| crystal | symmetry | system | method | remark | result |
|---|---|---|---|---|---|
| amorphous SiO2 with 4.1 OH/nm² | - | reaction [C4H12NSi]* + Ru(acac)2(CO)2 → [C4H12NSi]Ru(acac)2(CO)* + CO (Ru(acac)2(CO)2 = bis(acetylacetonato)dicarbonylruthenium) at a full inhibitor layer of bis(dimethylamino)dimethylsilane (bound by SiMe2(NMe2)2 + H* → SiC4H12N* + C2H7N; 2.1 per nm²), 1.45 nm² cell, gas at 10 Pa | transition-state theory on r2SCAN+rVV10 | not checked against measurements; one patch of a glass that a learned potential made; the slab has a lower form; with estimated vibrations | Arrhenius activation energy of the surface reaction starting from the adsorbed state at 250 °C 2.22 eV; lg(A/s⁻¹) for the forward reaction of the adsorbed reactant, T = 250 °C 11.0; log10 of the first-order rate constant for reaction of the adsorbed species, in s⁻¹, at 250 °C -10.3; log10 of the back-reaction rate constant in s⁻¹ at 250 °C 0.6; lg of the reactive collision probability at the surface at 250 °C -22.4 |
| bilayer of WSSe (S-W-Se from the bottom) on MoSSe (S-Mo-Se from the bottom) in AbA BaB stacking | - | sites lettered from the bottom, anions in capitals, strained to a common lattice | optB86b-vdW | not checked against measurements | potential step (top vacuum minus bottom vacuum) 1425.4 mV; frequency of the shearing vibration between rigid layers 17.7 cm⁻¹; layer-breathing phonon frequency with the layers treated as rigid 30.9 cm⁻¹ |
| a free-standing (011) film of 8 cation layers cut from polar orthorhombic (Pca21) Hf0.5Zr0.5O2 | - | polar axis c, Hf and Zr in alternate planes, with 4 H2O taken up on each face per 37 Å² cell | r2SCAN+rVV10 | not checked against measurements | interlayer relaxation between cation layers 1 and 2 relative to the bulk (numbered from the positive polar surface) -8.3 %; interlayer relaxation between cation layers 2 and 3 relative to the bulk (numbered from the positive polar surface) 3.6 %; interlayer relaxation between cation layers 3 and 4 relative to the bulk (numbered from the positive polar surface) 0.1 %; interlayer relaxation between cation layers 4 and 5 relative to the bulk (numbered from the positive polar surface) 1.9 %; interlayer relaxation between cation layers 5 and 6 relative to the bulk (numbered from the positive polar surface) -0.2 %; interlayer relaxation between cation layers 6 and 7 relative to the bulk (numbered from the positive polar surface) -0.5 % |
| decomposition of adsorbed RuO(C2H4)F3 to adsorbed RuOF3 and adsorbed C2H4 on the Ru(0001) surface | - | - | optB88-vdW//rev-vdW-DF2 | the same calculation in rev-vdW-DF2 missed its lab check; only an estimate, as no saddle converged; further bonds break past the saddle | activation energy from the adsorbed reactant 0.41 eV |
| gaseous Zn(OSiMe3) | - | name: (trimethylsiloxo)zinc | ωB97M-V without VV10//ωB97X-D3(BJ) | not checked against measurements | mean static electronic polarizability volume α′ 14.7 Å3 |
| gaseous NbF5(C2H4)⁻ | - | doublet, anion of: (ethylene)pentafluoroniobium | ωB97X-D3(BJ) | - | highest Hirshfeld spin population among the fluorine atoms 0.06; Hirshfeld spin population on the ethylene ligand 0.27 |
| MoCl on the (110) surface of molybdenum | - | - | RPBE//rev-vdW-DF2 | the same calculation in rev-vdW-DF2 missed its lab check | energy of formation from Mo(s), HCl(g) and H2(g) -0.45 eV |
| amorphous In-Ga-Zn oxide (In:Ga:Zn = 2:1:3) | - | O atom (bonded to 2 In, 1 Ga and 1 Zn; 3.02 Å from the defect) at an O vacancy (charge 0; the missing O was bonded to 1 In, 2 Ga and 1 Zn; nearest metals Ga at 1.5 Å, In at 1.9 Å, Zn at 2.0 Å, Ga at 2.4 Å and In at 3.2 Å) | LAK on r2SCAN geometries | such values missed their lab check; a learned potential made the glass | ¹⁷O C_Q 2.59 MHz |
| Pca2₁ Hf0.5Zr0.5O2 with 6.25% Ge on the cation sites | - | clamped to the polar phase's (001) plane at +1% biaxial strain, in its own lowest orientation, one quasi-random Hf15Zr15Ge2O64 cell | r2SCAN+rVV10 | - | cell volume per cation 33.74 Å3; σin-plane, mean (+ tensile, − compressive) 2.1 GPa |
| Σ51 (772)[1-10] symmetric tilt grain boundary in bcc Nb | - | - | DFT-r2SCAN | not checked against measurements; may depend on the cell's size | W_sep referenced to bulk-cut surfaces after relaxation 3.75 J m-2 |
| amorphous InGaZnO4 quenched at 3 K/ps | - | Zn atom (bonded to 4 O at 1.93 to 1.96 Å), defect-free, quenched sample 1 | DFT-r2SCAN | such values missed their lab check; a learned potential made the glass; the sign means little, as η is near 1 | nuclear quadrupole coupling constant C_Q of ⁶⁷Zn -14.1 MHz; ηQ 0.91 |
| Au(110) substrate with a pseudomorphic Cu coating | - | 2 monolayers | r2SCAN+rVV10 | two layers have merged into one denser, buckled layer | work function Φ 4.67 eV; min. distance, first deposited layer to substrate gold atoms 2.62 Å; net Bader charge per atom of the first layer 0.11 e; surface-layer spin moment per atom, magnitude, from Hirshfeld analysis 0.00 Bohr magnetons; d-band center of the topmost atomic layer (EF = 0) -2.23 eV |
| bare (100) face of TiN | - | F atom (bonded to Mo, and to Ti of the surface; one of 4 alike) of intact adsorbed MoF6, coverage 0.86 per nm² | RPBE ΔSCF on r2SCAN+rVV10 geometries | its lab check passed, but had no case like this | Fermi-referenced F 1s XPS binding energy calibrated to a single measured peak 684.37 eV |
| gas-phase oxidative-addition intermediate (reactants Ru(C6H6) + H2, product RuH2(C6H6)) | - | triplet, with both the old and the new bonds | PBE0-D3(BJ)//ωB97X-D3(BJ) (ωB97X-V for some structures) | not checked against measurements | ΔH(298 K) relative to separated reactants -83.7 kJ/mol |
| an isolated pair of neutral S and Pd atoms | - | lowest electronic state found | scalar-relativistic r2SCAN | - | energy of the next electron configuration found above the lowest at 1.2 Å separation 0.54 eV; energy of the next electron configuration found above the lowest at 1.3 Å separation 0.78 eV; energy of the next electron configuration found above the lowest at 1.4 Å separation 0.90 eV; energy of the next electron configuration found above the lowest at 1.5 Å separation 0.92 eV; energy of the next electron configuration found above the lowest at 1.6 Å separation 0.88 eV; energy of the next electron configuration found above the lowest at 1.8 Å separation 0.72 eV |
| amorphous mixed oxide of indium, gallium and zinc in the atomic proportions 3:1:2 | - | O atom (bonded to 2 In and 2 Zn; 3.70 Å from the defect) at an O vacancy holding one H (charge -1; as H on metal; the missing O was bonded to 4 In; nearest metals In at 1.9 Å, In at 2.0 Å, In at 2.3 Å, In at 2.3 Å and Ga at 3.5 Å) | DFT-r2SCAN | such values missed their lab check; a learned potential made the glass; metals trap two of the electrons, and in HSE06 such forms are almost never as stable as charge +1 | ¹⁷O C_Q 2.10 MHz; ηQ 0.66 |
| indium gallium oxide (amorphous, 3 In per 1 Ga) | - | O atom (bonded to 3 In at 2.03 to 2.13 Å), defect-free, quenched sample 3 | HSE06 on r2SCAN geometries | such values missed their lab check; a learned potential made the glass | ¹⁷O C_Q 4.77 MHz |
| wurtzite ZnO with S replacing O at the 180° domain wall on (21-30) | - | an IDB* with a kink every 2½ cells, whose step moves those kinks, charge 0, one defect per 89 Å² of wall | LDA on r2SCAN+rVV10 geometries | not checked against measurements | defect binding energy at the domain wall, where positive values favor binding 0.015 eV; defect energy offset between the two domains, magnitude 0.000 eV |
| SrTiO3 with the perovskite structure | - | (111) film at 0% biaxial strain, space group R3c, pseudocubic axes a ≤ b ≤ c, single domain at 0 K and fixed strain | r2SCAN+rVV10 with PBEsol's Born charges and ε∞ | this method missed its lab check; functionals disagree on whether it's polar; seems to include a switch that may be irreversible; the cell is polar, so this may be a frozen ferroelectric's response; its symmetry isn't settled; r2SCAN+rVV10 missed a lab check of how strain shifts anatase's soft mode; omits the quantum motion that keeps real SrTiO3 non-polar | field-induced polarization perpendicular to the film at 1 MV/cm, for the softer field polarity 40.67 μC/cm2; capacitive energy density at 1 MV/cm (E ⊥ film plane, softer bias direction) 5.20 J/cm³ |
| an isolated pair of neutral Nb atoms | - | lowest electronic state found, relative to the separate atoms | scalar-relativistic PBE0 | not checked against measurements | potential energy of interaction with the atoms 1.3 Å apart 36.66 eV; potential energy of interaction with the atoms 1.4 Å apart 19.61 eV; potential energy of interaction with the atoms 1.5 Å apart 9.196 eV; potential energy of interaction with the atoms 1.6 Å apart 3.103 eV; potential energy of interaction with the atoms 1.8 Å apart -2.212 eV; potential energy of interaction with the atoms 2 Å apart -3.283 eV |
| the gas-phase abstraction ZrCl4 + SiCl3 → ZrCl3 + SiCl4 | - | - | ωB97M-V//ωB97X-D3(BJ) | - | κ_Eckart (highest TS, 100 °C) 1; κ_Eckart (highest TS, 200 °C) 1; κ_Eckart (highest TS, 300 °C) 1; κ_Eckart (highest TS, 400 °C) 1 |
| Si vacancy on Ni-terminated δ-Ni2Si(100) | - | ideal cut, lowest-energy termination | DFT-PBEsol | not checked against measurements; its lowest form is Ni vacancy plus Ni on Si's site | E_form^eff (T = 300 °C, vs. bulk crystal at exact stoichiometry) 1.52 eV |
| Al(CH3)3 on the (111) surface of rhodium | - | - | r2SCAN+rVV10//rev-vdW-DF2 | the same calculation in rev-vdW-DF2 missed its lab check; the slab's lower magnetic state isn't used | binding energy to the surface (negative if bound) -2.65 eV; energy of formation from Al(s), CH4(g) and H2(g) -0.47 eV |
| clean Cu(110) | - | etch step CCl4(g) → CCl2 (on 2 Cu) + 2 Cl (each on 2 Cu), where the CCl2 is held only through its Cl, with no bond from its C to the surface (CCl4 breaking its C-Cl bond), 1.08 nm² cell | RPBE//r2SCAN+rVV10 | not checked against measurements; a far lower form of the product probably exists; a structure isn't fully relaxed | E(product) − E(separated reactants) -0.83 eV |
| free-standing defect-free H-phase WSe2 monolayer with one W adatom, at 6% biaxial tensile strain | - | - | RPBE on r2SCAN+rVV10 geometries | not checked against measurements; a trap on the path costs more to leave | cross-layer diffusion barrier starting at the landing site 1.21 eV |
| amorphous mixed oxide of indium, gallium and zinc in the atomic proportions 5:1:3 | - | O atom (bonded to 4 In; 3.50 Å from the defect) at an O vacancy (charge +2; the missing O was bonded to 4 In; nearest metals In at 2.1 Å, In at 2.4 Å, In at 2.5 Å, In at 2.6 Å and Zn at 3.7 Å) | DFT-r2SCAN | not checked against measurements; a learned potential made the glass; without the cell's charged background, about 0.2 eV higher per unit of positive charge; with the core hole its sign may differ | O 1s binding energy shift without final-state effects, relative to the O average in the defect-free film 0.09 eV; O 1s BE shift (initial state only, same atom, defective minus pristine) 0.04 eV |
| BN | F-43m | interstitial H atom, charge +1, no free-carrier scattering, 1e20 defects/cm³ | HSE06 (partly with r2SCAN force constants) + T-matrix and Boltzmann transport | the same calculation in r2SCAN missed its lab check on dopants that give free carriers; the defect's scattering is probably a little low; from a small supercell, whose images affect the defect strongly; rough, as an atom is too loosely held to be harmonic | LTC at 300 K with the defect modelled as massless and altering only the interatomic force constants 505 W/m·K |
| free-standing (111) slab of polar orthorhombic (Pca21) ZrO2 with 5 cation layers | - | polar axis c, with 1 × (OH⁻ added on the positive face and H⁺ added on the negative face) per 46 Å² cell | PBEsol on r2SCAN+rVV10 geometries | not checked against measurements | surface energy (mean of both faces, relative to the crystal and free H2O at 0 K) 0.93 J m-2; formation energy relative to monoclinic P21/c bulk and gas-phase H2O at 0 K 318.3 meV per cation; bulk energy difference ΔE, parent phase minus monoclinic (P21/c) phase 52.3 meV per cation; reaction energy ΔE per +/− charge pair deposited on the surfaces of the adsorbate-free slab, with H2O as reactant (negative if downhill) -2.055 eV |
| chlorinated monoclinic HfO2(-111), with 2.3 terminal Cl and 6.9 bridging Cl per nm² | - | recoil ejection of Cl from the surface, kick 25° from the outward normal at a random open azimuth to the Cl atom, which has 1 Cl-Hf bond to the surface and is outermost, 1.31 nm² cell at 0 K | r2SCAN molecular dynamics | not checked against measurements | estimated kinetic energy remaining in the outward motion of Cl once free of the surface, given a recoil of 6.752 eV 0.62 eV; estimated kinetic energy remaining in the outward motion of Cl once free of the surface, given a recoil of 8.483 eV 1.94 eV |
| RP-phase Sr4Ti3O10 | - | (001) film at +3% biaxial strain, space group Aea2, the ideal Ruddlesden-Popper cell's axes a ≤ b | DFT (LDA) | the same calculation in PBEsol on the r2SCAN+rVV10 structure missed its lab check; the Ruddlesden-Popper cell can't hold tilts that may lower it | high-frequency dielectric constant along a 5.29; electronic dielectric constant ε∞ along b 5.29; cc component of the high-frequency dielectric tensor ε∞ 5.40 |
| bond scission in SiHCl3* yielding SiCl3* + H* on hexagonal MoSi2(10-11) terminated by Si atoms | - | - | rev-vdW-DF2 | this method missed its lab check; DFT didn't follow the whole path | activation energy from the adsorbed reactant 0.32 eV; saddle-point energy with respect to the gaseous reactant -0.09 eV |
| the gas-phase silylation HfCl4 + SiH2Cl2 → Hf(SiHCl2)Cl3 + HCl | - | - | PBE0-D3(BJ)//ωB97X-D3(BJ) | not checked against measurements | 298 K reaction enthalpy 185.5 kJ/mol |